DFT results

Formula, Symmetry, Method, Result, experiment
NaCuMn3Se4, "Cmme, orthorhombic", r2SCAN, theoretical density 4.23 g/cm³; cohesive energy per atom 3.59 eV per atom, -
Rb7LiC48Cl8, "Pm, monoclinic", r²SCAN+rVV10, theoretical density 2.57 g/cm³; formation energy with respect to competing phases 22 meV atom⁻¹; cohesive energy per atom 6.61 eV per atom, -
CrSnF6, "P-1, triclinic", r2SCAN, theoretical density 4.13 g/cm³; cohesive energy per atom 4.22 eV per atom, -
SmBi2O4Cl, "P4/mmm, tetragonal", r²SCAN+rVV10, theoretical density 8.19 g/cm³; formation energy with respect to competing phases -98 meV atom⁻¹, -
LiMn3O6, "P2/m, monoclinic", r²SCAN+U, theoretical density 3.66 g/cm³, -
AgHgSBr, "Pmc2_1, orthorhombic", r²SCAN+rVV10, theoretical density 6.62 g/cm³; formation energy with respect to competing phases 9 meV atom⁻¹; cohesive energy per atom 2.47 eV per atom, AgHgSBr (orthorhombic): density 6.59 g/cm³ (X-ray density)
TiHgB, Cmcm, PBE, theoretical density 9.87 g/cm³; formation energy with respect to competing phases 107 meV atom⁻¹; cohesive energy per atom 4.36 eV per atom; D(E_F) 0.40 per eV per atom, -
Cs2TlAsBr6, "Fm-3m, cubic", r²SCAN+rVV10, theoretical density 4.64 g/cm³; formation energy with respect to competing phases 34 meV atom⁻¹; cohesive energy per atom 2.82 eV per atom, -
CoFe2Se4, "Pban, orthorhombic", r2SCAN, theoretical density 4.75 g/cm³; cohesive energy per atom 3.80 eV per atom, -
RhIrPt, P3m1, r2SCAN, theoretical density 18.80 g/cm³; formation energy with respect to competing phases 17 meV atom⁻¹; cohesive energy per atom 6.10 eV per atom; D(E_F) 1.26 per eV per atom, -
Cs2VMnH6, "Fm-3m, cubic", r2SCAN, theoretical density 4.29 g/cm³; formation energy with respect to competing phases 151 meV atom⁻¹; cohesive energy per atom 2.42 eV per atom, -
Rb3CrS4, "Cmc2_1, orthorhombic", r2SCAN, theoretical density 2.91 g/cm³; cohesive energy per atom 3.31 eV per atom, -
BiOsTcO6, "P312, trigonal", r2SCAN, theoretical density 8.38 g/cm³; cohesive energy per atom 5.09 eV per atom, -
TlRuO3, "Pm-3m, cubic", r2SCAN, theoretical density 9.63 g/cm³; formation energy with respect to competing phases 164 meV atom⁻¹; cohesive energy per atom 4.27 eV per atom; D(E_F) 0.18 per eV per atom, -
trirutile LiFe2F6, "P4_2/mnm, tetragonal", r2SCAN, theoretical density 3.92 g/cm³; formation energy with respect to competing phases -24 meV atom⁻¹; cohesive energy per atom 4.51 eV per atom, -
GdFe6Al6, "Immm, orthorhombic", r2SCAN, theoretical density 5.86 g/cm³; formation energy with respect to competing phases 3 meV atom⁻¹; cohesive energy per atom 4.44 eV per atom; D(E_F) 0.45 per eV per atom, -